We ran r²SCAN on the (13-41) surface plane of K3Na9BiNb3O16 (space group R3m) and found that its γ_surf is 0.54 J/m².
When BaYHf2N4 (space group R-3m) is calculated with r²SCAN, the enthalpy of formation is -1.74 eV atom⁻¹.
We ran r²SCAN on barium tantalum selenide (BaTa2Se4) (space group Pbcm) and found that its total magnetic moment per atom is 0.00 μB per atom.
When zirconium molybdenum oxide (Zr2MoO7) (space group P21/c) is calculated with r²SCAN, the enthalpy of formation is -3.01 eV atom⁻¹.